Compound & Space group & System & Functional & Remark & Result & expt. \\
\hline
Sc$_{5}$Zr$_{2}$Ta$_{3}$Os$_{10}$(0001) & R3m & - & DFT (r2SCAN) & - & surface energy 2.7 J/m^2 & - \\
YCuO$_{3}$ & Pnma & - & r2SCAN+U & - & formation enthalpy -2.3 eV per atom & - \\
Hg$_{4}$CdS$_{5}$ & P3m1 & - & the study of doping limits (r2SCAN+rVV10, against HSE06's band edges) & - & n-type doping limit (E$_{CBM}$ − E$_{F}$) -0.77 eV; p-type doping limit relative to the valence band maximum 0.09 eV & - \\
CoB & Cmcm & - & DFT (r2SCAN) & the magnetic order is undecided & maximum atomic magnetic moment μ$_{max}$ 0.24 Bohr magnetons; saturation magnetization 0.00 T; absolute DOS spin polarization at E$_{F}$ 0.00 %; min(E$_{non}$-FM) − E$_{FM}$ -0.3 meV per magnetic atom & - \\
ErPt2 & Fd-3m & (210) surface & DFT (r2SCAN) & - & surface energy 1.6 J/m^2 & - \\
Lu$_{3}$V$_{8}$SiO$_{24}$ & P1 & - & hybrid DFT (HSE06) & - & magnetic moment per atom 0.0 μB/atom & - \\
Hf$_{2}$Zr$_{2}$N$_{5}$H(001) & C2 & - & DFT (PBEsol) & - & vacuum work function 2.0 eV & - \\
Ti2OsIr2Ge2 & F-43m & - & DFT (r2SCAN) & - & elastic shear modulus 103 GPa; E-modulus 267 GPa & - \\
Y$_{2}$Po$_{3}$(001) & Fddd & - & DFT (r2SCAN) & - & surface energy 0.3 J/m^2 & - \\
LaTaO$_{4}$ & Pna2$_{1}$ & - & DFT (r2SCAN) & - & magnetic moment per atom 0.0 μB/atom & - \\
Sr$_{2}$LaN$_{2}$Cl & P$\bar{3}$m1 & - & DFT (r2SCAN) & - & B$_{0}$ 71 GPa & - \\
ZrTe$_{2}$ & P6$_{3}$mc & - & r2SCAN+D4 & - & B$_{0}$ 23 GPa & - \\
TlTa$_{6}$Se$_{8}$ & P$\bar{6}$ & neutral missing Tl atom, Tl-rich regime & DFT (r2SCAN) & - & E$_{form}$ -0.1 eV & - \\
Ag2HgSiS4 & I-4 & - & hybrid DFT (HSE06) & - & computed bandgap energy 1.9 eV & - \\
Cd7(SH)S6Cl & P21/m & (001) surface & r2SCAN+rVV10 & - & VBM depth below vacuum (semi-local functional) 6.09 eV; electron affinity E$_{ea}$ calculated with a semilocal XC functional 4.31 eV & - \\
KPt$_{2}$Te$_{3}$ & R$\bar{3}$m & - & r2SCAN+rVV10 & - & B$_{0}$ 31 GPa & - \\
RbCuGaSb$_{2}$O$_{8}$ & Pm & - & DFT (r2SCAN) & - & formation enthalpy -1.6 eV per atom & - \\
LiAlC & F$\bar{4}$3m & - & DFT (r2SCAN) & - & computed bandgap energy 1.2 eV & - \\
Cs$_{2}$LiGaAs$_{2}$ & Cmce & - & HSE06+D3 & - & volume per atom 27 Å^3/atom & - \\
Ca3Sc9O16 & Pm & - & DFT (r2SCAN) & - & volumetric mass density 4.00 g/cm³; E$_{hull}$ (compound itself excluded from the hull) 32 meV per atom; N(E$_{F}$) 0.09 per eV per atom & - \\
Ge3Te2O12 & P-6 & - & hybrid DFT (HSE06) & - & volume per atom 19 Å^3/atom & - \\
ScRhO3 & R32 & - & DFT (r2SCAN) & - & formation enthalpy -2.3 eV per atom & - \\
Dy6Ni16Al7 & Fm-3m & - & DFT (r2SCAN) & - & B$_{0}$ 124 GPa & - \\
Hf$_{3}$Au$_{2}$C$_{2}$(0001) & R$\bar{3}$m & - & DFT (r2SCAN) & on (0001), next to Au & H$_{2}$O dissociation barrier starting from the gas-phase molecule at the r2SCAN level 1.25 eV; dissociation barrier of adsorbed H$_{2}$O (r2SCAN) 1.52 eV; r2SCAN transition-state energy for H$_{2}$O dissociation 1.25 eV & - \\
tetragonal TlInTe$_{2}$ & - & - & hybrid DFT (HSE06) & - & computed bandgap energy 1.1 eV & band gap 0.86 eV (indirect) \\
Li$_{4}$Zn$_{2}$InSbS$_{8}$ & C2 & - & r2SCAN+rVV10 & - & formation enthalpy -1.0 eV per atom & - \\
Ag$_{4}$Hg$_{3}$Sn$_{2}$Se$_{9}$ & P1 & - & DD-RSH-CAM with spin-orbit coupling & - & computed bandgap energy 1.2 eV & - \\
MgHgS$_{2}$(01$\bar{1}$2) & R$\bar{3}$m & - & DFT (r2SCAN) & - & surface energy 0.2 J/m^2 & - \\
Co$_{2}$Al$_{3}$ & P$\bar{3}$m1 & - & DFT (r2SCAN) & - & volumetric mass density 4.93 g/cm³; E$_{hull}$ (compound itself excluded from the hull) 127 meV per atom; atomization energy per atom 4.40 eV per atom; N(E$_{F}$) 0.70 per eV per atom & - \\
NiPd$_{5}$(103) & P4/mmm & - & DFT (r2SCAN) & - & vacuum work function 4.8 eV & - \\
Li$_{3}$Ag$_{14}$IBr$_{18}$ & P31m & - & r2SCAN+D4 & - & volume per atom 28 Å^3/atom & - \\
Fe$_{5}$GaB$_{2}$ & I4/mcm & double counting: fixed, kelvin: 600 & r2SCAN+DMFT at 600 K with a fixed double counting, paramagnetic & - & band gap of the paramagnetic state from DMFT 0.0 eV & - \\